Simulation summary

We ran HSE06@PBE on the (010) surface of CdZnO2 (Pmc21) (18.2 Å film) and found that its calculated band gap is 1.45 eV. In experiments on GaAs (F-43m), the band gap is 1.43 eV (bulk). We ran GGA-PBEsol on ZB GaAs (remark: doubtful) and found that its calculated band gap is 0.38 eV.